DFT results

With r2SCAN+rVV10 on r2SCAN geometries, we obtain for one impact of a neutral 15 eV He atom on bare W(100) (incident along the normal, on a line that passes 1.08 Å from W at the top and 1.44 Å from W 1.5 Å below the top, slab at 0 K, at the moment of the greatest force on the projectile) (remark: not checked against measurements; one trajectory, not a mean) a potential energy with respect to the substrate at rest and the projectile at infinite separation of 11.72 eV.